1. Fe in place of Ti at the 180° domain wall on (100) in tetragonal PbTiO3, with a and b clamped to SrTiO3, charge -1, defect at (0.5, 0.5, 0.5) of the non-polar parent's cell, one defect per 65 Å² of wall: r2SCAN on r2SCAN+rVV10 geometries (remark: not checked against measurements; uncorrected for its images' field, which can attract the wall) defect–wall interaction energy, with attraction counted as positive 0.063 eV, abs(E_domain 1 − E_domain 2) of the defect 0.001 eV
2. Si in place of Al at the 180° domain wall on (11-20) in wurtzite AlN, the armchair inversion boundary, charge +1, one defect per 107 Å² of wall: r2SCAN+rVV10 (remark: not checked against measurements; uncorrected for its images' field, which can attract the wall) defect–wall interaction energy, with attraction counted as positive 0.037 eV, abs(E_domain 1 − E_domain 2) of the defect 0.000 eV
3. Y on the Hf sublattice at the 180° domain boundary on (010) in polar orthorhombic Hf0.5Zr0.5O2 (Pca2_1, No. 29), with the tetragonal pattern kept and the polar layers in register, cations ordered in planes that alternate along c, at -2% biaxial strain across the polar axis, charge -1, defect at (0, 0, 0) of the non-polar parent's cell, one defect per 53 Å² of wall: LDA on r2SCAN+rVV10 geometries (remark: not checked against measurements; the periodic cell distorts the wall's potential step; a lower state, in which the wall leaves or distant rows reverse, isn't counted; uncorrected for its images' field, which can attract the wall) defect–wall interaction energy, with attraction counted as positive 0.372 eV
4. O substituting for N at the 180° domain wall on (21-30) in wurtzite AlN, inversion domain boundary (IDB*) stepping via migration of its kinks, kink spacing 2½ cells, +2% biaxial strain normal to the polar axis, q = +1, 82 Å² of wall per defect: PBEsol on r2SCAN+rVV10 geometries (remark: not checked against measurements; uncorrected for its images' field, which can attract the wall) defect–wall interaction energy, with attraction counted as positive 0.117 eV, abs(E_domain 1 − E_domain 2) of the defect 0.000 eV
5. Mg_Al–V_N complex at the 180° (10-10) domain wall in wurtzite AlN, zigzag inversion domain boundary IDB*, charge state +2, defect at fractional coordinates (0.333, 0.667, 0) and (0.333, 0.667, -0.5) of the non-polar parent cell, one defect per 93 Å² of wall: HSE06 on r2SCAN+rVV10 geometries (remark: not checked against measurements; uncorrected for its images' field, which can attract the wall) defect–wall interaction energy, with attraction counted as positive 0.467 eV, abs(E_domain 1 − E_domain 2) of the defect 0.268 eV
6. Y_Hf–V_O complex at the 180° (100) domain wall in orthorhombic Pca2_1 HfO2, with the tetragonal pattern reversed and the polar layers in register, charge +1, defect at (0, 0, 0) and (0.25, -0.25, 0.25) of the non-polar parent's cell, 3-fold O site, one defect per 51 Å² of wall: HSE06 on r2SCAN+rVV10 geometries (remark: not checked against measurements; the defect changes its form as the wall passes; a layer can be half reversed, so the wall's places are only nominal; the wall slides freely from some places; the wall is held partway through a step, so it depends on the defects' spacing; uncorrected for its images' field, which can attract the wall) defect–wall interaction energy, with attraction counted as positive 1.472 eV
7. V_O point defect at the 180° DW on (010) in o-HfO2 (Pca2_1), Pbca-like wall, tetragonal distortion reversed, polar layers in registry, charge state 0, defect at (0.25, 0.25, 0.25) in the nonpolar parent cell, 4-fold coordinated O site, one defect per 53 Å² of wall area: LDA on r2SCAN+rVV10 geometries (remark: not checked against measurements) defect–wall interaction energy, with attraction counted as positive 0.013 eV, abs(E_domain 1 − E_domain 2) of the defect 0.000 eV
8. Sc_Al–V_N complex at the 180° (10-10) domain wall in wurtzite AlN, zigzag inversion domain boundary IDB*, charge state +1, defect at fractional coordinates (0.333, 0.667, 0) and (0.667, 0.333, 0) of the non-polar parent cell, one defect per 93 Å² of wall: HSE06 on r2SCAN+rVV10 geometries (remark: not checked against measurements; uncorrected for its images' field, which can attract the wall) defect–wall interaction energy, with attraction counted as positive 0.259 eV, abs(E_domain 1 − E_domain 2) of the defect 0.000 eV
9. Al in place of Hf at the 180° domain wall on (110) in polar orthorhombic (Pca21) HfO2, with the tetragonal pattern reversed and the polar layers in register, charge -1, defect at (0, 0, 0) of the non-polar parent's cell, one defect per 73 Å² of wall: LDA on r2SCAN+rVV10 geometries (remark: not checked against measurements; uncorrected for its images' field, which can attract the wall) defect–wall interaction energy, with attraction counted as positive 0.087 eV, abs(E_domain 1 − E_domain 2) of the defect 0.001 eV
10. Sr_Hf–V_O complex at the 180° (100) domain wall in orthorhombic Pca2_1 HfO2, with the tetragonal pattern reversed and the polar layers in register, charge 0, defect at (0, 0, 0) and (0.25, -0.25, 0.25) of the non-polar parent's cell, 3-fold O site, one defect per 51 Å² of wall: PBEsol on r2SCAN+rVV10 geometries (remark: not checked against measurements; the wall slides freely from some places) defect–wall interaction energy, with attraction counted as positive 1.216 eV
11. C substituting for N at the 180° domain wall on (10-10) in wurtzite AlN, zigzag IDB* model, biaxial basal strain Δa/a = +4%, one defect (q = -1) in each 94 Å² of wall: r2SCAN+rVV10 (remark: not checked against measurements; uncorrected for its images' field, which can attract the wall) defect–wall interaction energy, with attraction counted as positive 0.049 eV, abs(E_domain 1 − E_domain 2) of the defect 0.000 eV
12. Ga on the Zr sublattice at the 180° domain boundary on (010) in polar orthorhombic ZrO2 (Pca2_1, No. 29), tetragonal order parameter of opposite sign on the two sides, polar layers in registry, local Pbca stacking, charge q = -1, defect at (0, 0, 0) referred to the nonpolar parent cell, 54 Å² of wall per defect: HSE06 on r2SCAN+rVV10 geometries (remark: not checked against measurements; uncorrected for its images' field, which can attract the wall) defect–wall interaction energy, with attraction counted as positive 0.002 eV, abs(E_domain 1 − E_domain 2) of the defect 0.002 eV
13. proton bound to oxygen at the 180-degree domain wall on (100) in polar orthorhombic (Pca21) Hf0.5Zr0.5O2, with the tetragonal pattern reversed and the polar layers in register, cations ordered in planes that alternate along c, charge +1, defect at (0.25, 0.75, 0.25) of the non-polar parent's cell, 3-fold O site, one defect per 51 Å² of wall: r2SCAN+rVV10 (remark: not checked against measurements; uncorrected for its images' field, which can attract the wall) defect–wall interaction energy, with attraction counted as positive 0.349 eV, abs(E_domain 1 − E_domain 2) of the defect 0.002 eV
14. La on the Zr sublattice at the 180° domain boundary on (010) in polar orthorhombic ZrO2 (Pca2_1, No. 29), same tetragonal distortion in both domains, no polar-layer offset, q = -1, defect at nonpolar parent coordinates (0, 0, 0), 54 Å² of DW per defect: LDA on r2SCAN+rVV10 geometries (remark: not checked against measurements; the wall slides freely from some places; uncorrected for its images' field, which can attract the wall) defect–wall interaction energy, with attraction counted as positive 0.279 eV
15. F in place of O at the 180° domain wall on (100) in tetragonal PbTiO3, with a and b clamped to SrTiO3, charge +1, defect at (0.5, 0, 0.5) of the non-polar parent's cell, one defect per 65 Å² of wall: r2SCAN on r2SCAN+rVV10 geometries (remark: not checked against measurements; uncorrected for its images' field, which can attract the wall) defect–wall interaction energy, with attraction counted as positive 0.092 eV, abs(E_domain 1 − E_domain 2) of the defect 0.000 eV
16. Hf substituting for Al at the 180° domain wall on (21-30) in wurtzite AlN, inversion domain boundary (IDB*) stepping via migration of its kinks, kink spacing 2½ cells, +4% biaxial strain normal to the polar axis, q = +1, 83 Å² of wall per defect: PBEsol on r2SCAN+rVV10 geometries (remark: not checked against measurements; uncorrected for its images' field, which can attract the wall) defect–wall interaction energy, with attraction counted as positive 0.140 eV, abs(E_domain 1 − E_domain 2) of the defect 0.000 eV
17. Zr on the Hf sublattice at the 180° domain boundary on (110) in polar orthorhombic Hf0.5Zr0.5O2 (Pca2_1, No. 29), with the tetragonal pattern reversed and the polar layers in register, cations ordered in planes that alternate along c, charge 0, defect at (0, 0, 0) of the non-polar parent's cell, one defect per 74 Å² of wall: HSE06 on r2SCAN+rVV10 geometries (remark: not checked against measurements) defect–wall interaction energy, with attraction counted as positive -0.001 eV, abs(E_domain 1 − E_domain 2) of the defect 0.001 eV
18. Al in place of Hf paired with a vacancy of O at the 180° domain wall on (100) in polar orthorhombic (Pca21) Hf0.5Zr0.5O2, with the tetragonal pattern reversed and the polar layers in register, cations ordered in planes that alternate along c, charge +1, defect at (0, 0, 0) and (0.25, -0.25, -0.25) of the non-polar parent's cell, 3-fold O site, one defect per 51 Å² of wall: r2SCAN on r2SCAN+rVV10 geometries (remark: not checked against measurements; the defect partly reverses its neighbours; the defect changes its form as the wall passes; a layer can be half reversed, so the wall's places are only nominal; the wall slides freely from some places; the wall is held partway through a step, so it depends on the defects' spacing; uncorrected for its images' field, which can attract the wall) defect–wall interaction energy, with attraction counted as positive 1.215 eV
19. La on the Hf sublattice at the 180° domain boundary on (010) in polar orthorhombic Hf0.5Zr0.5O2 (Pca2_1, No. 29), tetragonal mode flipped at the wall with zero polar-layer shift (local Pbca stacking), (001)-layered cations, defect charge -1, located at (0, 0, 0) of the nonpolar prototype cell, areal defect density 1/(53 Å²): PBEsol on r2SCAN+rVV10 geometries (remark: not checked against measurements; uncorrected for its images' field, which can attract the wall) defect–wall interaction energy, with attraction counted as positive 0.071 eV, abs(E_domain 1 − E_domain 2) of the defect 0.000 eV
20. vacancy of Li at the 180° domain wall on (11-20) in R3c LiNbO3, wall of Y type, charge -1, defect at (0.25, 0.25, 0.25) in the non-polar parent phase's rhombohedral cell, coverage of one defect per 82 Å² of wall: r2SCAN on r2SCAN+rVV10 geometries (remark: not checked against measurements; uncorrected for its images' field, which can attract the wall) defect–wall interaction energy, with attraction counted as positive 0.103 eV, abs(E_domain 1 − E_domain 2) of the defect 0.002 eV
21. Ta in place of Hf paired with N in place of O at the 180° domain wall on (010) in polar orthorhombic (Pca21) HfO2, with the tetragonal pattern reversed and the polar layers in register, which is locally Pbca, charge 0, defect at (0, 0, 0) and (0.25, -0.25, 0.25) of the non-polar parent's cell, 3-fold O site, one defect per 53 Å² of wall: r2SCAN+rVV10 (remark: not checked against measurements) defect–wall interaction energy, with attraction counted as positive 0.084 eV, abs(E_domain 1 − E_domain 2) of the defect 0.000 eV
22. positively charged hydrogen interstitial bound to N at the 180° domain wall on the (10-10) plane of wurtzite AlN, inversion boundary IDB* with zigzag structure, defect with q = +1, periodic wall area 93 Å² per defect: HSE06 on r2SCAN+rVV10 geometries (remark: not checked against measurements; the defect partly reverses its neighbours; uncorrected for its images' field, which can attract the wall) defect–wall interaction energy, with attraction counted as positive 0.538 eV, abs(E_domain 1 − E_domain 2) of the defect 0.000 eV
23. Ca-on-Li substitutional defect at the 180° ferroelectric domain wall parallel to (11-20) in R3c LiNbO3, wall of Y type, charge +1, defect at (0.25, 0.25, 0.25) in the non-polar parent phase's rhombohedral cell, coverage of one defect per 82 Å² of wall: HSE06 on r2SCAN+rVV10 geometries (remark: not checked against measurements; uncorrected for its images' field, which can attract the wall) defect–wall interaction energy, with attraction counted as positive 0.030 eV, abs(E_domain 1 − E_domain 2) of the defect 0.001 eV
24. head-to-tail 90° (101) domain wall in tetragonal PbTiO3 containing a substitutional Bi_Pb defect, charge state +1, defect at fractional coordinates (0, 0, 0) of the nonpolar parent cell, one defect per 89 Å² of domain wall: PBEsol on r2SCAN+rVV10 geometries (remark: not checked against measurements; the periodic cell distorts the wall's potential step; uncorrected for its images' field, which can attract the wall) defect–wall interaction energy, with attraction counted as positive 0.068 eV, abs(E_domain 1 − E_domain 2) of the defect 0.001 eV
25. B in place of Al at the 180° domain wall on (10-10) in wurtzite AlN, the zigzag inversion boundary IDB*, charge 0, one defect per 93 Å² of wall: r2SCAN on r2SCAN+rVV10 geometries (remark: not checked against measurements) defect–wall interaction energy, with attraction counted as positive 0.164 eV, abs(E_domain 1 − E_domain 2) of the defect 0.000 eV
26. head-to-tail 90° (101) domain wall in tetragonal PbTiO3 containing a substitutional Sc_Ti defect, charge state -1, defect at fractional coordinates (0.5, 0.5, 0.5) of the nonpolar parent cell, one defect per 89 Å² of domain wall: LDA on r2SCAN+rVV10 geometries (remark: not checked against measurements; the periodic cell distorts the wall's potential step; uncorrected for its images' field, which can attract the wall) defect–wall interaction energy, with attraction counted as positive 0.117 eV, abs(E_domain 1 − E_domain 2) of the defect 0.000 eV
27. Nb in place of Ti at the 180° domain wall on (110) in tetragonal PbTiO3, with a and b clamped to SrTiO3, charge +1, defect at (0.5, 0.5, 0.5) of the non-polar parent's cell, one defect per 91 Å² of wall: PBEsol on r2SCAN+rVV10 geometries (remark: not checked against measurements; uncorrected for its images' field, which can attract the wall) defect–wall interaction energy, with attraction counted as positive 0.054 eV, abs(E_domain 1 − E_domain 2) of the defect 0.000 eV
28. Ba_Pb substitutional defect at the 180° DW on (100) in tetragonal PbTiO3, SrTiO3-clamped a and b axes, net charge 0 on the defect, crystal coordinates (0, 0, 0) in the non-polar parent cell, defect density on the wall 1 per 65 Å²: PBEsol on r2SCAN+rVV10 geometries (remark: not checked against measurements) defect–wall interaction energy, with attraction counted as positive 0.152 eV, abs(E_domain 1 − E_domain 2) of the defect 0.001 eV
29. Be substituting for Al at the 180° domain wall on (21-30) in wurtzite AlN, IDB* structure, kink-kink separation 2.5 cells, kink-mediated wall motion using the existing kinks, defect charge state q = -1, areal density 1/(82 Å²) on the wall: r2SCAN+rVV10 (remark: not checked against measurements; uncorrected for its images' field, which can attract the wall) defect–wall interaction energy, with attraction counted as positive 0.155 eV, abs(E_domain 1 − E_domain 2) of the defect 0.000 eV
30. Sr on the Zr sublattice at the 180° domain boundary on (010) in polar orthorhombic ZrO2 (Pca2_1, No. 29), same tetragonal distortion in both domains, no polar-layer offset, q = -2, defect at nonpolar parent coordinates (0, 0, 0), 54 Å² of DW per defect: LDA on r2SCAN+rVV10 geometries (remark: not checked against measurements; the periodic cell distorts the wall's potential step; the wall slides freely from some places; uncorrected for its images' field, which can attract the wall) defect–wall interaction energy, with attraction counted as positive 0.269 eV
31. Mg substituting for Ga paired with O substituting for N at the 180° domain wall on (10-10) in wurtzite GaN, zigzag inversion domain boundary IDB*, charge state 0, defect at fractional coordinates (0.333, 0.667, 0) and (0.333, 0.667, -0.5) of the non-polar parent cell, one defect per 99 Å² of wall: r2SCAN on r2SCAN+rVV10 geometries (remark: not checked against measurements) defect–wall interaction energy, with attraction counted as positive -0.033 eV, abs(E_domain 1 − E_domain 2) of the defect 0.461 eV
32. B in place of Al paired with Sc in place of Al at the 180° domain wall on (11-20) in wurtzite AlN, the armchair inversion boundary, charge 0, defect at (0.333, 0.667, 0) and (-0.333, 0.333, -0.5) of the non-polar parent's cell, one defect per 107 Å² of wall: r2SCAN on r2SCAN+rVV10 geometries (remark: not checked against measurements) defect–wall interaction energy, with attraction counted as positive 0.101 eV, abs(E_domain 1 − E_domain 2) of the defect 0.095 eV